1. cadmium mercury zinc telluride Cd3Hg2ZnTe6 (Cm): TM computed smallest direct gap 0.422 eV
2. VCo (Pm-3m), +1.5% uniaxial strain along [111]: DFT-PBEsol volume 11.7 Å³ per atom